PET-MAD-S 1.6 (machine-learned potential) gives Ir4Hg3Si (space group I4/mmm) an enthalpy of formation of 0.34 eV/atom. MACE-MPA-0 (machine-learned potential) predicts that Mn1 Sb4 (space group Fmmm, orthorhombic) (remark: doubtful) has an enthalpy of formation of 0.11 eV/atom.